Calculated properties

r2SCAN ΔSCF on r2SCAN+rVV10 geometries run on 1 ML H(fcc)/Ru(0001), C atom (in C2H5O; bonded to 3 H and C) of reacted MeCHO (turned into C2H5O (with H from the slab, on Ru)), adsorbate coverage of 0.99 per nm² (remark: not checked against measurements; other products may be lower) finished: initial-state part of the C 1s shift (relative to C bonded to 3 H and C in gaseous MeCHO, after adding the adsorbate-free surface's work function) = 0.31 eV
ωB97X-D3(BJ) run on the product complex of the gas-phase protolysis Ni(CH2CHCH2)2 + CH3OH → Ni(CH2CHCH2)(CH3O) + CH3CHCH2, singlet finished: entropy with respect to the infinitely separated reactants (298 K, 1 bar) = -146.4 J/(mol K), Hirshfeld charge of the first reactant fragment = 0.27 e
RPBE//r2SCAN+rVV10 run on clean (101) surface of anatase TiO₂, etch step *TiCl + HCl(g) → *TiCl-Cl + H (on 1 O) (HCl splitting its H-Cl bond; once the site has reacted with 1 HCl), lateral cell area of 1.16 nm² (remark: not checked against measurements; a higher saddle may lie on the way; other bonds change too; the product isn't quite the equation's; the saddle covers only a later part of the step; the saddle covers only part of the step) finished: barrier height for the reverse reaction = 0.46 eV
PBEsol ΔSCF on r2SCAN+rVV10 geometries run on gaseous bis(cyclopentadienyl)dimethylhafnium (HfCp2Me2), C atom (bonded to H, 2 C and Hf; one of 10 alike), isolated molecule (remark: its lab check passed, but lacked some of these elements) finished: binding energy Eb of the carbon 1s level with respect to the vacuum level on a scale anchored to one measured peak = 290.25 eV, C 1s core-level shift with respect to C bound to 4 H atoms in gaseous CH₄ = -0.59 eV
rev-vdW-DF2 run on adsorbed Al(C₂H₅)₂Cl on Al/Rh-terminated RhAl(110) (remark: this method missed its lab check on binding energies) finished: harmonic-oscillator adsorption free energy at 10 Pa, 200 °C = -0.34 eV, harmonic-oscillator adsorption free energy at 10 Pa, 300 °C = -0.05 eV, harmonic-oscillator adsorption free energy at 10 Pa, 400 °C = 0.24 eV
BEEF-vdW on rescaled rev-vdW-DF2 geometries run on substitutional Ta at the Si site 3.0 Å below the Co/Si-terminated CoSi(100) surface (remark: the same calculation in rev-vdW-DF2 missed its lab check on pure metals) finished: E_seg (vs. equivalent site 4.4 Å deep, negative when this site is preferred) = -0.07 eV
r2SCAN+rVV10 run on β-Si₃N₄(0001) with mixed OH/NH termination (6.0 and 6.0 groups per nm², respectively), MoCl5 adsorbed, lateral cell area: 1.50 nm² (remark: includes a surface proton's move; the slab has a lower form) finished: Δμ per cell on adsorption (positive for positive end outward) = 0.03 e Å, vibrational zero-point term in the adsorption energy = 0.02 eV, ΔS_ads^harm at 250 °C, 1 bar = -191 J/(mol K)
rev-vdW-DF2//r2SCAN+rVV10 run on HBr adsorbed on chlorinated monoclinic HfO2(-111), with 2.3 terminal Cl and 6.9 bridging Cl per nm², coverage 0.76 per nm², intact (remark: not checked against measurements) finished: electronic adsorption energy ΔE_ads, exothermic negative = -0.26 eV
HSE06 (relaxed in HSE06) run on O vacancy filled by one H in amorphous In-Ga-Zn oxide, In:Ga:Zn atomic ratio 1:2:1, site-averaged, Fermi level at the conduction band minimum (n-type limit), ½O₂ and ½H₂ references (remark: a learned potential made the glass; not checked against measurements; some of its traps are shallow in r2SCAN, and may ionise in a larger cell) finished: E_form, charge state -1 = 4.31 eV
LAK + Boltzmann transport with a constant mean free path run on orthorhombic Y₃AlC₃ (space group Pmma, orthorhombic), relaxed using the r2SCAN functional, b the shortest axis and c the longest (remark: the same calculation in r2SCAN missed its lab check; without dispersion, so weakly bound layers or chains may lie too far apart; the mean Hall coefficient's sign depends on the scattering that is assumed; so anisotropic that a polycrystal's value can lie far from the mean) finished: initial slope dρ_H/dB of the ordinary Hall resistivity for B ∥ a at 295 K (negative if electron-like) = 4.15 ×10⁻¹⁰ m³/C, ordinary Hall coefficient R0 at 295 K in a weak field parallel to b (negative for electron-like carriers) = -0.331 ×10⁻¹⁰ m³/C, low-field ordinary Hall coeff. (295 K, B ∥ c, n-type negative) = -0.453 ×10⁻¹⁰ m³/C, orientationally averaged weak-field ordinary Hall coefficient at 295 K = 1.12 ×10⁻¹⁰ m³/C
DFT-r2SCAN run on low-density a-InGaZnO₄ model with ρ = 5.53 g·cm⁻³, Ga atom (bonded to 4 O at 1.80 to 1.87 Å), defect-free quenched configuration #4 (remark: such values missed their lab check; a learned potential made the glass; the sign means little, as η is near 1) finished: ⁷¹Ga C_Q = -17.5 MHz, quadrupolar asymmetry parameter ηQ = 0.98
DFT-r2SCAN run on Rh (space group Fm-3m), N trapped at a vacancy, N next to 5 Rh (remark: rough, from a coarse k-mesh) finished: relaxation volume = 2.8 Å³